- AgAu (space group P4/mmm, tetragonal): DFT-PBEsol density of states within about 0.4 eV of the Fermi level 0.262 states/eV per atom, energy of mixing from Ag and Au in the Fm-3m structure -62.32 meV/atom
- ThTiB4 (space group Cmmm, orthorhombic), hafnium replacing thorium, 1 out of 4: DFT (r2SCAN) density of states within about 0.4 eV of the Fermi level 0.270 states/eV per atom
- BaNbO3 (space group P6_3/mmc, hexagonal), neutral barium vacancy (site 1 of 2), supercell size: 30 atoms: DFT (LDA) density of states within about 0.4 eV of the Fermi level 0.249 states/eV per atom
- NbWS3Se (space group P1, triclinic), phosphorus replacing selenium (next to 2 Nb and 1 W), 1 out of 4: rev-vdW-DF2 density of states within about 0.4 eV of the Fermi level 0.493 states/eV per atom
- CuGaAl4O8 (space group F-43m, cubic), germanium replacing aluminum, 1 out of 8: DFT (LDA) density of states within about 0.4 eV of the Fermi level 0.070 states/eV per atom
- Au4Ga2Sn4BiSb (space group P-42m): DFT-PBEsol (remark: doubtful) density of states within about 0.4 eV of the Fermi level 0.496 states/eV per atom
- Ta3MoS6 (space group R3, rhombohedral), tungsten replacing tantalum (site 1 of 3), 8.33% W doping: DFT-PBEsol density of states within about 0.4 eV of the Fermi level 0.519 states/eV per atom
- HfZrTi6Si8 (space group Cmmm, orthorhombic): DFT-PBE density of states within about 0.4 eV of the Fermi level 0.574 states/eV per atom
- CoNi2Si6 (space group Immm), neutral Ni vacancy, 36-atom cell: DFT-PBEsol density of states within about 0.4 eV of the Fermi level 0.214 states/eV per atom
- Ti2CN (space group P4/mmm, tetragonal), neutral nitrogen vacancy, supercell size: 32 atoms: AM05 density of states within about 0.4 eV of the Fermi level 0.300 states/eV per atom
- PdNiGeSi (space group Pm, monoclinic), neutral nickel vacancy (site 2 of 2), supercell size: 32 atoms: DFT (r2SCAN) density of states within about 0.4 eV of the Fermi level 0.270 states/eV per atom
- LaRuSi (space group P4/nmm, tetragonal), arsenic replacing silicon, 1 out of 8: r2SCAN+rVV10 density of states within about 0.4 eV of the Fermi level 0.632 states/eV per atom
- Pt4GeSi3 (space group Pm): RPBE density of states within about 0.4 eV of the Fermi level 0.244 states/eV per atom
- PtSeTe (space group P3m1, trigonal), neutral selenium on the platinum site, supercell size: 27 atoms: DFT-PBE density of states within about 0.4 eV of the Fermi level 0.325 states/eV per atom
- NbSeTe (space group P3m1, trigonal), neutral selenium vacancy (site 3 of 4), supercell size: 36 atoms: PBE+D3(BJ) density of states within about 0.4 eV of the Fermi level 0.671 states/eV per atom
- CoNiAl2 (space group P4/mmm, tetragonal), zinc replacing cobalt, 1 out of 8: DFT-PBE density of states within about 0.4 eV of the Fermi level 0.480 states/eV per atom, spin polarisation near the Fermi level -0.09 %, net spin moment of the cell 2.584 μB, largest spin moment on one atom 0.501 μB
- Hf2V2GeSi (space group P4mm, tetragonal), molybdenum replacing vanadium, 1 out of 8: DFT (r2SCAN) density of states within about 0.4 eV of the Fermi level 0.396 states/eV per atom
- ScVBr6 (space group P-31m, trigonal): DFT (r2SCAN) (remark: doubtful) density of states within about 0.4 eV of the Fermi level 0.385 states/eV per atom, spin polarisation near the Fermi level 99.72 %
- zirconium diarsenide (ZrAs2) (space group Pnma, orthorhombic): DFT (r2SCAN) density of states within about 0.4 eV of the Fermi level 0.156 states/eV per atom
- WIr3O8 (space group Cmmm, orthorhombic): vdW-DF-cx density of states within about 0.4 eV of the Fermi level 0.430 states/eV per atom
- HfTi7Si8 (space group Pm, monoclinic), aluminum replacing silicon (site 8 of 8), 6.25% Al doping: DFT-PBEsol density of states within about 0.4 eV of the Fermi level 0.406 states/eV per atom
- Mg3Cu2As2Te (space group P4/mmm, tetragonal), bromine replacing tellurium, 1 out of 4: DFT-PBE density of states within about 0.4 eV of the Fermi level 0.281 states/eV per atom
- Mg2PtSi (space group P6_3/mmc, hexagonal), copper replacing platinum, 1 out of 8: DFT (r2SCAN) density of states within about 0.4 eV of the Fermi level 0.225 states/eV per atom
- Ga2CO (space group P3m1, trigonal): DFT-PBEsol density of states within about 0.4 eV of the Fermi level 0.104 states/eV per atom